Calculated properties

reaction of adsorbed NH3 with adsorbed oxygen to form adsorbed NH2 and adsorbed OH on Si/Ti-terminated C54-TiSi2(131), with cell axes ordered a < b < c / harmonic transition-state theory on r²SCAN+rVV10//rev-vdW-DF2 (remark: the same calculation in rev-vdW-DF2 missed its lab check on barriers) / base-10 logarithm of the per-site forward rate constant in s⁻¹ at 200 °C and unit coverages: -2.0 / base-10 logarithm of the per-site forward rate constant in s⁻¹ at 300 °C and unit coverages: 0.3 / base-10 logarithm of the per-site forward rate constant in s⁻¹ at 400 °C and unit coverages: 2.0 / common logarithm of the rate constant of the back reaction in s⁻¹ per site, at 300 °C and unit coverages: 7.4
Br adsorbed on clean Si(111)-2×2 (adatom and rest-atom structure), 3.9 atoms/nm², periodic surface cell, 1.53 nm² in area / r²SCAN+rVV10 (remark: from a provisional projection) / initial mean ICOHP of intact Si–Si backbonds, surface Si later bonded to 1 added Br: -4.62 eV / ⟨ICOHP⟩ of intact Si–Si backbonds, after modification, surface Si with 1 added Br: -4.46 eV
gas-phase dissociative ionization e⁻ + NbPhCl4 → NbCl4⁺ + Ph + 2 e⁻ / PBE0-D3(BJ)//ωB97X-D3(BJ) (remark: not checked against measurements) / thermochemical threshold at 0 K: 9.85 eV
unsupported 6-cation-layer slab model of the rutile (P42/mnm) SnO2 (110) surface, 2×1 cell, bare, 2 In_Sn + 1 V_O per 43 Å² cell, dopants in the second cation layer / r²SCAN+rVV10 (remark: not checked against measurements) / mean effective coordination number (ECoN) of In: 4.95 / average bond length around indium: 2.082 Å / average Bader effective charge of In: 1.94 e / minimum distance between indium atoms: 3.54 Å / shortest In–vacancy distance d(In–V_O): 2.14 Å / change in bond vectors far from the dopant atoms (mean): 0.01 Å